Calculations on the reaction Hf(acac)3* + F* + Sn(acac)2(g) → Hf(acac)4* + SnF(acac)(g) at the added Hf atom (originally bonded to 6 F) on HfF$_4$(100) slab with one more HfF$_4$ unit (1.52 nm² surface cell) with ωB97M-V//r2SCAN+rVV10 (remark: not checked against measurements; a state may be metastable; crowded by its periodic images) yield a reaction energy of the ligand's uptake of 0.52 eV.